Computed values

1. BaIrGaO6 (11-20) surface [P312], d_slab = 7.8 Å: PBEsol specific surface energy 0.62 J/m2
2. Ca3Mg4 (110) surface [I4/mmm], d_slab = 7.9 Å: vdW-DF-cx (remark: doubtful: it includes the strain energy of another functional's geometry) specific surface energy 0.80 J/m2
3. Zn5STe4 (100) surface [Imm2], d_slab = 6.3 Å: MACE-MPA-0 (machine-learned potential) specific surface energy 0.22 J/m2
4. Pt8Ge (001) surface [I4/mmm], d_slab = 7.9 Å: r2SCAN specific surface energy 1.79 J/m2
5. CaRhIrSn2 (100) surface [P4/nmm], d_slab = 4.4 Å: r2SCAN specific surface energy 0.99 J/m2
6. ZrNbW2N4 (11-20) surface [P-6m2], d_slab = 5.9 Å: PBEsol specific surface energy 2.16 J/m2
7. Ag2PdSn (11-20) surface [P-6m2], d_slab = 7.5 Å: r2SCAN+SOC (remark: doubtful: it includes the strain energy of another functional's geometry) specific surface energy 0.63 J/m2
8. Pt6Cu5Sb (001) surface [Immm], d_slab = 11.9 Å: PET-OMat-S (machine-learned potential) specific surface energy 1.83 J/m2
9. CsMgBi [P4/nmm], (100) surface, 10.0 Å film: BLYP+D3(BJ) (remark: doubtful: it includes the strain energy of another functional's geometry) specific surface energy 0.60 J/m2
10. Zn3SSeTe (100) surface [Imm2], d_slab = 8.1 Å: PBEsol specific surface energy 0.37 J/m2
11. fluorite-type RaF2 (111) surface, d_slab = 11.0 Å: HSE06 specific surface energy 0.27 J/m2
12. BaPd2SnSb [P4/nmm], (100) surface, 7.0 Å film: PET-MAD-S 1.6 (machine-learned potential) specific surface energy 0.78 J/m2
13. CaHgSn (10-10) surface [P6_3mc], d_slab = 8.3 Å: HSE06 (remark: doubtful: it includes the strain energy of another functional's geometry) specific surface energy 0.94 J/m2
14. Pd3AuSn (001) surface [C2/c], d_slab = 4.6 Å: r2SCAN+SOC (remark: doubtful: it includes the strain energy of another functional's geometry) specific surface energy 1.10 J/m2
15. Hg2SiS4 [I-42m], (101) surface, 15.1 Å film: r2SCAN specific surface energy 0.15 J/m2
16. PtAg (110) surface [P4/nmm], d_slab = 5.9 Å: PBEsol specific surface energy 1.72 J/m2